1. hexagonal Ti$_{2}$TaCu$_{6}$(11$\bar{2}$0) surface (P6/mmm, hexagonal), 10.9 Å slab: DFT-HSE06 near-Fermi-level density of states (DOS, window half-width ≈ 0.2 eV) 0.499 states/eV per atom
2. orthorhombic Ra$_{2}$AuO$_{3}$(001) surface (Immm, orthorhombic), 6.7 Å slab: DFT-HSE06 near-Fermi-level density of states (DOS, window half-width ≈ 0.2 eV) 0.060 states/eV per atom
3. LaAg2Zn2 (I4/mmm): DFT-r2SCAN near-Fermi-level density of states (DOS, window half-width ≈ 0.2 eV) 0.705 states/eV per atom
4. orthorhombic Fe$_{2}$PdAl$_{2}$B$_{2}$(100) surface (Cmmm, orthorhombic), 7.2 Å slab: r²SCAN+rVV10 near-Fermi-level density of states (DOS, window half-width ≈ 0.2 eV) 0.407 states/eV per atom, DOS spin polarization near E$_{F}$ -31.72 %, largest local magnetic moment (spin contribution) 2.156 μ_B